PBEsol run on SrCu2Si2 (space group Fmmm) finished: Debye temperature from elastic wave velocities = 437.5 K
PET-OMat-S (machine-learned potential) run on PbS8Sn3 (space group R-3) finished: Debye temperature from elastic wave velocities = 163.2 K